DFT results

| Compound | Symmetry | System | Theory | Remark | Result | measured |
|---|---|---|---|---|---|---|
| CuAu2AgIn2 | R3m | - | PET-OMat-S (machine-learned potential) | - | volume 21.9 Å³/atom | - |
| TiS2 | - | two-dimensional crystal, biaxial in-plane strain ε = +3% | DFT (r2SCAN) | - | lowest optical phonon at the zone centre (negative if imaginary) 119.0 cm⁻¹ | - |
| NiC2O4 | P21/c | - | DFT (r2SCAN) | - | largest spin moment on one atom 1.691 μB; median energy of the optical transitions 9.151 eV | - |
| C8H6Se2 | P21/c | at 1.5 GPa | r²SCAN+D3(BJ) | - | volume 10.9 Å³/atom | - |
| Ti3CrC4 | R-3m | - | RPA@r²SCAN | doubtful: it includes the strain energy of another functional's geometry | energy of formation -0.65 eV/atom | - |
| Ta2Mo4C3 | Cm | - | DFT (r2SCAN) | - | density 11.14 g/cm³; mean distance to the nearest neighbour 2.127 Å; lattice constant a 10.84 Å; lattice constant b 3.081 Å; lattice constant c 7.133 Å; β of the conventional cell 102.0 ° | - |
| Au2In2C3 | R3m | - | AM05 | - | volume 16.6 Å³/atom | - |
| Ti2Fe2Rh2GaAl | P-4m2 | - | HISS | doubtful | mean electron mass 1.24 m_e | - |
| InAl4BAs6 | Cm | - | MN15 | - | onset of strong absorption (10 per μm) 4.106 eV; reflectance at 589 nm 22.62 %; refractive index at 589 nm 2.814; extinction coefficient at 589 nm 0.000; refractive index at 193 nm 3.709; extinction coefficient at 193 nm 2.784 | - |
| KMg2Zn2Bi3 | R-3m | - | DFT (r2SCAN) | - | energy of formation -0.28 eV/atom | - |
| Ir3Cd7 | Im-3m | under biaxial strain of -1.5% in the (111) plane | OFR2 | - | density of states within about 0.4 eV of the Fermi level 0.493 states/eV per atom | - |
| KSc2NbO6 | R3 | - | hybrid DFT (HSE06) | - | energy of formation -3.12 eV/atom | - |
| CaB6 | Pm-3m | using the BaB6 cell parameters | DFT (PBEsol) | - | shear modulus (Hill average) 74.75 GPa; Young's modulus (Hill average) 183.6 GPa; elastic constant C11 355.4 GPa; elastic constant C12 -8.73 GPa; elastic constant C44 37.09 GPa; Poisson's ratio (Hill average) 0.228 | unstrained CaB6 (CaB6 type, Pm-3m): Young's modulus = 452 GPa |
| Li2MgSnS4 | I-4 | - | PET-MAD-S 1.6 (machine-learned potential) | without LO-TO splitting | top optical phonon 365 cm-1 | - |
| YPd2Pb2 | I4/mmm | - | DFT (r2SCAN) | - | theoretical band gap 0.00 eV | - |
| AgInS | Ima2 | - | r²SCAN+D3(BJ) | - | volume 24.6 Å³/atom | - |
| KTlO | C2/m | under uniaxial strain of +1.6% in the [100] direction | evGW@r²SCAN | - | theoretical band gap 2.52 eV | - |
| Mg6SSeTe4 | P3m1 | +1.12% shear strain between [0001] and [11-20] | PBEsol+D3 | - | hole mass (harmonic mean over directions) 0.548 m_e | - |
| MnP-type PdGe | Pnma | P = 7.5 GPa | DFT (r2SCAN) | - | longest distance from Pd to its first shell of neighbours 2.931 Å; change in volume -4.683 % | - |
| SbAlPAs | Pmm2 | - | DFT (PBEsol) | - | energy of formation 0.03 eV/atom | - |
| La3Cu3Bi4 | I-43d | - | hybrid DFT (HSE06) | doubtful: it includes the strain energy of another functional's geometry | energy of formation -0.83 eV/atom | - |
| Cs2NaLi2Br5 | P1 | P1-ordered | DFT-LDA | - | mean electron mass 0.34 m_e | - |
| Pd2CuSn | Fm-3m | - | DFT (PBEsol) | - | volume 15.1 Å³/atom | - |
| SrAg2S2 | I41/amd | under uniaxial strain of +0.75% in the [100] direction | hybrid DFT (HSE06) | - | lattice constant c 12.79 Å; density 4.999 g/cm³; mean distance to the nearest neighbour 2.502 Å; shortest distance from S to its first shell of neighbours 2.382 Å; longest distance from S to its first shell of neighbours 2.385 Å; mean transverse strain -0.138 % | - |